First-principles data

MN12-SX run on trigonal Sr3Cu2Zn2As4 (space group P-3m1) finished: calculated smallest direct gap = 0.476 eV
r2SCAN run on K3Mg2F7 (space group I4/mmm) finished: calculated smallest direct gap = 7.909 eV